{"compound": "TiCaK2O4", "space_group": "Pmm2, no. 25", "method": "vdW-DF-C09", "remark": "doubtful", "m_e* [m₀]": 1.08}
{"compound": "TlBiS2", "space_group": "R-3m", "method": "GW (G0W0 from PBEsol)", "computed minimum direct band gap [eV]": 0.847, "experiment": "band gap = 0.4 eV"}